First-principles data

transition-state theory on rev-vdW-DF2//r2SCAN+rVV10 run on a-SiO2 with an OH site density of 4.1 sites/nm², reaction O-H* + MoF6 → O-MoF5* + HF at a full inhibitor layer of trimethoxy(propyl)silane (bound by Si(nPr)(OMe)3 + H* → SiC5H13O2* + CH4O; 2.8 per nm²), 1.45 nm² cell, gas at 10 Pa (remark: not checked against measurements; one patch of a glass that a learned potential made; the slab has a lower form; with estimated vibrations) finished: common logarithm of the net per-site reaction rate in s⁻¹ at 250 °C, competition from other reactions ignored = -21.0, common logarithm of the net per-site reaction rate in s⁻¹ at 400 °C, competition from other reactions ignored = -16.2, common logarithm of the net per-site reaction rate in s⁻¹ at 550 °C, competition from other reactions ignored = -13.0